First-principles data

corundum (Al<sub>2</sub>O<sub>3</sub>), aluminum self-interstitial (Al<sub>i</sub>), charge -2, spin 1/2, about C3 symmetry, nucleus: O with 3 Al at 1.75 to 1.80 Å, 2.96 Å from the atom with the most spin, mean of 3 alike
functional: r²SCAN on HSE06 geometries
remark: the state is in doubt
integrated spin magnetization in the atom's Voronoi volume: 0.049 electrons

aqueous species Ti(C<sub>6</sub>H<sub>5</sub>O<sub>7</sub>)(OH)<sub>3</sub>²⁻, distorted octahedral, singlet, ligand bound by 1 alcohol O and 2 carboxyl O, protonated at carboxyl O; ligand, in any protonation state: citrate
functional: ωB97M-V/SMD//B3LYP-D4 with no outer waters
HOMO eigenvalue: -9.484 eV
E<sub>LUMO</sub> (possibly a diffuse state): 0.827 eV
implicit-solvent free energy of solvation: -745.1 kJ/mol
dipole moment μ about the centre of mass: 6.92 D

bare Si(001) slab with the (2×1) reconstruction, band of the Ge-Si stretch of SiH2 bonded to C and Ge (mixed with the motion of the slab's own bonds; one mode per cell) at the reacting site after the step SiH3CH3(g) → SiH2CH3* + H* (at the two atoms of one dimer (bare Si and bare Ge)), lateral cell size 2.4 nm²
functional: DFT (PBEsol)
remark: not checked against measurements; the product may have lower forms; rough, from few k-points
IR intensity per cell summed over both in-plane directions: 0.9 km/mol

HCl + Hf(OH)<sub>3</sub>(OAl(OH)<sub>2</sub>(H<sub>2</sub>O)) → Al(OH)<sub>3</sub>(H<sub>2</sub>O) + HfCl(OH)<sub>3</sub> (in water), pure water as a continuum only, non-dissociated solutes at 1 mol/L
functional: DLPNO-CCSD(T)/CBS//B3LYP-D4 plus ωB97M-V/SMD solvation
remark: checked against only a few measurements
free-energy change ΔG from reactants to products at 25 °C: -25.2 kJ/mol